Computed values

body-centered cubic barium (r2SCAN structure) was studied in r²SCAN (remark: the structure isn't fully relaxed), where its ballistic conductance per unit area across the (001) plane equals 0.287 ×10¹⁵ S/m², its ballistic conductance per unit area across the (110) plane equals 0.295 ×10¹⁵ S/m² and its ballistic conductance per unit area across the (111) plane equals 0.294 ×10¹⁵ S/m². Within r2SCAN+rVV10, zinc blende AlN doped with 41.7% Cr on the cation sites (stress-free, one quasi-random Al28Cr20N48 cell) (remark: not checked against measurements; an electronic state is unsure; a structure has almost no gap, so the k-mesh may be too coarse) is found to have a relative energy with respect to the wurtzite phase of -8.3 meV per formula unit. Within PBE0-D3(BJ)//ωB97X-D3(BJ), the gas-phase ion-pair formation e⁻ + nBuNH2 → nPr⁻ + CH2NH2⁺ + e⁻ (parent molecule: butylamine) (remark: not checked against measurements) is found to have an E_th (thermochemical, 0 K) of 9.86 eV. MoO2Cl2 adsorbed on a full inhibitor layer of pyridine (bound by pyridine → C5H4N* + ½ H2; 4.7 per nm²) on bare Cu(111) (1.48 nm² cell) was studied in rev-vdW-DF2//r2SCAN+rVV10 (remark: not checked against measurements; the adsorbed precursor is ionized, so this holds only at about one per cell), where its molecular adsorption energy (negative if bound) equals -1.04 eV. Within transition-state theory on rev-vdW-DF2//r2SCAN+rVV10, MoO2Cl2 adsorbed on bare TiN(100) (1.16 nm² cell) (remark: not checked against measurements) is found to have a molecular desorption activation energy from the local Arrhenius slope at 250 °C of 4.06 eV, a log10(k_des/s⁻¹) for molecular desorption at 150 °C of -29.5, a log10(k_des/s⁻¹) for molecular desorption at 250 °C of -20.3, a log10(k_des/s⁻¹) for molecular desorption at 350 °C of -14.0 and a log10(k_des/s⁻¹) for molecular desorption at 450 °C of -9.5. the gas-phase dissociation Rh(acac)(chd)⁺ → Rh(acac)⁺ + chd (acac: acetylacetonato, chd: 1,3-cyclohexadiene) was studied in ωB97M-V//ωB97X-D3(BJ) (remark: not checked against measurements), where its reaction energy for dissociation at 0 K equals 2.97 eV. Al-site Cu in Al3Ru2 in #139 (the 4e Al site) was studied in RPBE (remark: not checked against measurements), where its ΔE_f relative to the most stable Cu site (Ru-rich limit set by E_f = 0 for a native defect) equals 0.00 eV, its ΔE_f relative to the most stable Cu site (Al-rich limit set by E_f = 0 for a native defect) equals 1.90 eV and its formation energy above that of the most favorable Cu site, for chemical potentials at the middle of their allowed range equals 0.17 eV. Within r2SCAN-D4/SMD//B3LYP-D4, the aqueous cleavage of the Zn-O bond of Zn(OH)(H2O)2-OGa(OH)2(H2O) (a cluster model of an oxide of In, Ga, Zn or Sn, such as IGZO or ITO) by HF with H3O⁺ (3 further explicit waters, etchant at 1 mol/L, its parts already together, a path on which the metal first binds the new group) (remark: this method missed its lab check; the metal has fewer neighbors than in many solids, so may react far more easily than its film; the metal may hold too few waters; ωB97M-V's barriers on metals are below measured ones; forms with a further bridge, which can be much lower, were left out) is found to have an activation free energy at 25 °C (largest rise from the reactants or any earlier minimum) of 23.9 kJ/mol and a log₁₀(k_TST/s⁻¹) per bond (25 °C, [preassociated etchant] = 1 M) of 8.6. An O atom (neighbours Ga at 1.85 Å (which has 4 O), Zn at 2.06 Å (4 O), In at 2.08 Å (5 O)) in a-InGaZnO (In:Ga:Zn = 3:1:2) (defect-free, quenched sample 6) was studied in HSE06 ΔSCF on r2SCAN geometries (remark: not checked against measurements; a learned potential made the glass), where its O 1s XPS binding energy shift vs. the mean over O atoms in the defect-free film equals 0.33 eV. the reaction Hf(N(CH3)2)(NH2)* → Hf(N(CH3)2)(NH)* + H* on Hf/N-terminated HfN(100) was studied in harmonic transition-state theory on RPBE//rev-vdW-DF2 (remark: the program warned about an electronic state; the barrier may be too low, as DFT didn't follow the whole path), where its decadic logarithm of the forward rate coefficient in s⁻¹ at 200 °C equals 5.2, its decadic logarithm of the forward rate coefficient in s⁻¹ at 300 °C equals 6.6, its decadic logarithm of the forward rate coefficient in s⁻¹ at 400 °C equals 7.5 and its log10 of the reverse reaction rate per site in s⁻¹ at unit coverages and 300 °C equals 1.7. Within HSE, interstitial C at the interfaces of SiO2 with both polar surfaces of 4H-SiC (6.8 Å into the 4H-SiC from interface 1, the Si face, (0001), of 4H-SiC against SiO2, bonded to 1 C + 2 Si at charge +2, bonded to 1 C + 3 Si at charge -2) (remark: one site in one model; this method missed its lab check; includes rebonding) is found to have an optical transition level for charge 0 → -1 above E_V of 4H-SiC of 3.35 eV, a reorganization energy in the final charge state, q = 0 → -1 of 0.97 eV, an optical transition level for charge -1 → 0 above E_V of 4H-SiC of 1.55 eV, a reorganization energy in the final charge state, q = -1 → 0 of 0.84 eV and a ΔQ between the relaxed geometries of charge states 0 and -1 of 11.8 amu^½ Å. the reaction SiF* → F* + Si* on Si-terminated C54-TiSi2(111) precovered with 8.8 Si per nm² (1.36 nm² cell) was studied in harmonic transition-state theory on RPBE//rev-vdW-DF2, where its decadic logarithm of the forward rate coefficient in s⁻¹ at 200 °C equals 0.7, its decadic logarithm of the forward rate coefficient in s⁻¹ at 300 °C equals 2.8, its decadic logarithm of the forward rate coefficient in s⁻¹ at 400 °C equals 4.3 and its log10 of the reverse reaction rate per site in s⁻¹ at unit coverages and 300 °C equals 3.2. the gas-phase reaction Hf(N(CH3)2)3Cp + HOSiH2OSiH2OH → Hf(OSiH2OSiH2OH)(N(CH3)2)2Cp + HN(CH3)2 (second reactant: a molecular model of a pair of neighbouring silanols; surface modeled: silica) was studied in ωB97M-V//ωB97X-D3(BJ) (remark: not checked against measurements; a proton relay through the neighboring OH wasn't searched, and can be far lower), where its activation enthalpy ΔH‡ at 298 K for the singlet pathway from isolated reactants equals -54.6 kJ/mol. the reaction SiOC(CH3)(CHC(CH3)(O))* → acac* + Si* on Si-terminated MnP-type RhSi(011) (axes b < a < c) (acac: acetylacetonate) was studied in harmonic transition-state theory on rev-vdW-DF2 (remark: this method missed its lab check on barriers), where its decadic logarithm of the forward rate coefficient in s⁻¹ at 200 °C equals 4.7, its decadic logarithm of the forward rate coefficient in s⁻¹ at 300 °C equals 6.3, its decadic logarithm of the forward rate coefficient in s⁻¹ at 400 °C equals 7.5 and its log10 of the reverse reaction rate per site in s⁻¹ at unit coverages and 300 °C equals 7.9. Tricarbonyl(2,3-dimethylbutadiene)ruthenium adsorbed on a full inhibitor layer of butylphosphonic acid (bound by BuPO3H2 + OH* → PC4H10O3* + H2O; 3.4 per nm²), less one molecule per cell, on a-SiO2 (4.1 OH/nm²) (1.45 nm² cell, gas at 10 Pa) was studied in transition-state theory on rev-vdW-DF2//r2SCAN+rVV10 (remark: not checked against measurements; one patch of a glass that a learned potential made; the slab has a lower form; with estimated vibrations), where its log10 of the equilibrium fractional coverage of the molecular (non-dissociated) precursor state at 250 °C, ignoring its reactions equals -8.4. Within DD-PBE0, O at an interstitial site in amorphous In-Ga-Zn oxide (In:Ga:Zn = 2:3:1 at. ratio) (at a site where it rests at charge 0 as a peroxide ion, with O bonded to Ga at 1.94 Å, In at 2.12 Å, and O bonded to Ga at 2.00 Å, In at 2.61 Å, Fermi level at the conduction band minimum, against ½O2) (remark: a learned potential made the glass; not checked against measurements, and a related check on crystals missed; a single hole may be bound too weakly; one site in one model; includes a lasting rearrangement of the glass) is found to have a formation energy of the defect in the -1 charge state of -0.36 eV. tetragonal P42/nmc ZrO2 with Bi substituting 12.5% of the cation sites and charge-compensating vacancies on 3.12% of the O sites (stress-free, one quasi-random Zr28Bi4O62 cell) was studied in HSE (remark: the same calculation in r2SCAN+rVV10 missed its lab check; the tetragonal cell is distorted, and is tetragonal only on average), where its average low-frequency dielectric constant at constant strain equals 46.5, its lowest principal static dielectric constant at constant strain equals 24.6, its intermediate principal component of the static permittivity tensor (clamped) equals 45.3 and its maximum principal value of the clamped static dielectric tensor (constant strain) equals 69.6. epitaxial Ag strained to the in-plane lattice of Zn(0001) (3 monolayers) was studied in r2SCAN+rVV10, where its electronic work function (EWF) equals 4.95 eV, its shortest distance between the first layer and substrate Zn atoms equals 2.88 Å, its mean Bader charge per first-layer atom equals -0.05 e, its abs(m_s) per atom in the topmost layer, Hirshfeld partitioning equals 0.00 Bohr magnetons and its d-band center of the top layer relative to the Fermi level equals -4.80 eV. The 105 O atoms in amorphous In-Ga-Zn oxide (In:Ga:Zn = 10:1:1) (defect-free, quenched sample 4) was studied in r²SCAN (remark: such values missed their lab check; a learned potential made the glass), where its average magnitude of the ¹⁷O quadrupole coupling constant C_Q over all O atoms equals 3.16 MHz, its magnitude of the ¹⁷O quadrupole coupling constant C_Q averaged over the 40 atoms with 3 metal nearest neighbors equals 4.71 MHz and its magnitude of the ¹⁷O quadrupole coupling constant C_Q averaged over the 65 atoms with 4 metal nearest neighbors equals 2.20 MHz. Within r2SCAN+rVV10 with PBEsol's Born charges and ε∞, rutile TiO2 codoped with 1 Al_Ti and 1 Ta_Ti per 8 f.u. (lowest arrangement found, (110) film clamped to the lattice of MoO2, space group Cm, the ideal rutile cell's axes a ≤ b, single domain at 0 K and fixed strain) (remark: this method missed its lab check; for one orientation of the dopants; the cell is polar, so this may be a frozen ferroelectric's response; undoped rutile TiO2 comes out much too soft) is found to have an avg. static dielectric constant κ of 59.7, an out-of-plane static κ of 79.3, a total (electronic + ionic) dielectric constant along a of 58.9, a static permittivity in the b direction of 58.9 and a static ε_r along c of 61.4. the gas-phase reaction ZrF3(OH) → ZrF2(OH) + F was studied in r2SCAN-D4//PBE0-D3(BJ) (remark: not checked against measurements), where its bond-breaking enthalpy at 298 K equals 649.1 kJ/mol. Al4C6Zr3 in #166 (r2SCAN structure) was studied in r2SCAN + Boltzmann transport with a constant mean free path (remark: this method missed its lab check; a component's sign depends on the scattering that is assumed; may not be converged; so anisotropic that a polycrystal's value can lie far from the mean), where its ordinary low-field Hall coefficient R_H for B ∥ a at 295 K (negative for electrons) equals 14.1 ×10⁻¹⁰ m³/C, its ordinary weak-field Hall coefficient at 295 K with the field along the c axis (negative for electron-like carriers) equals 1.84 ×10⁻¹⁰ m³/C and its ordinary ⟨R_H⟩ (295 K, B → 0, orientation average) equals 10.0 ×10⁻¹⁰ m³/C. An O atom (bonded to 1 Ga and 2 Zn; 3.32 Å from the defect) at interstitial H (charge -1; as H on metal; nearest metals Ga at 1.7 Å, In at 2.1 Å, In at 2.4 Å, Zn at 2.8 Å and In at 3.0 Å) in amorphous In-Ga-Zn oxide (In:Ga:Zn = 1:2:1) was studied in r²SCAN (remark: not checked against measurements; a learned potential made the glass; usually not the lowest form at this charge; includes a lasting rearrangement of the glass; without the cell's charged background, about 0.2 eV higher per unit of positive charge; with the core hole its sign may differ), where its initial-state chemical shift of the O 1s binding energy from its mean in the defect-free film equals -0.58 eV and its change in the atom's initial-state O 1s binding energy on introducing the defect equals -0.21 eV. the W(CO)(NO)⁺ + CO + 2e⁻ channel in electron ionization of gas-phase W(CO)2(NO) was studied in CCSD(T)//ωB97X-D3(BJ) (remark: not checked against measurements; some of this molecule's thresholds have a large triples correction; a ground state's spin is unsure), where its E_th (thermochemical, 0 K) equals 9.30 eV. Within RPBE, C at the Σ5 (310)[001] symmetric tilt grain boundary in fcc Ir (1.07 solute atoms per nm²) (remark: the same calculation in r2SCAN missed its lab check) is found to have a most negative segregation energy among the sites, from the most stable site in bulk Ir (negative = attractive) of -1.70 eV. Within r2SCAN molecular dynamics, one impact of a neutral 14.3 eV Xe atom on clean (111)-oriented platinum surface (incident at 45° from the normal, on a line that passes 1.61 Å from Pt at the top and 1.20 Å from Pt at the top, slab at 0 K, depths below the host's highest atom, negative above it) (remark: one trajectory, not a mean) is found to have a kinetic energy (KE) of the substrate atoms at a simulation time of 320.8 fs of 2.54 eV. Within B2GP-PLYP-D3(BJ)//ωB97X-D3(BJ), gaseous SeF2 (name: selenium difluoride) is found to have an AEA of 2.15 eV. Within r2SCAN-D4//ωB97X-D3(BJ), the gas-phase dissociative electron attachment e⁻ + FeCpEt(CO) → FeCpEt⁻ + CO (remark: not checked against measurements; a ground state's spin is unsure) is found to have an E_th (thermochemical, 0 K) of 1.07 eV. Within HSE, Ni migration by the interstitial mechanism in alpha-Al2O3 in R-3c (path: the lowest for long-range travel, charge 0) (remark: not checked against measurements) is found to have a migration energy of 1.54 eV, a ΔV_m (> 0 if the migration barrier rises under compression) of 5.1 Å^3, a strain derivative of the migration barrier for biaxial strain in the (001) plane (tensile positive) of -194 meV/%, a minimum strain derivative of the migration barrier over orientations, uniaxial stress along [100] (tensile strain positive) of -117 meV/% and a highest change in migration barrier per unit tensile strain over all orientations, uniaxial stress along [100] of -11 meV/%. Within ωB97M-V//ωB97X-D3(BJ), the gas-phase dissociation Co(O2CH)⁺ → Co + O2CH⁺ (rearranged) (remark: not checked against measurements) is found to have a reaction energy for dissociation at 0 K of 3.98 eV. Within r2SCAN+rVV10, one Kr atom in hydrogenated amorphous SiC with 42 atomic percent hydrogen (simulated as Si40C44H60) (at one cell's lowest site, centred 2.27 Å from the nearest atom of the undisturbed glass, closest contact Kr to H 2.40 Å, at rest) (remark: the glass is a bond-switching model) is found to have a highest harmonic frequency from the guest-only partial Hessian of 120 cm⁻¹, a 2nd highest guest harmonic frequency in the frozen-host approximation of 80 cm⁻¹ and a 3rd highest harmonic frequency of the guest (host atoms fixed) of 50 cm⁻¹. the reaction CCHCCHC* → CHCCHC* + C* on Rh(111) was studied in rev-vdW-DF2 (remark: not checked against measurements), where its ΔE_rxn (species adsorbed separately) equals -0.06 eV.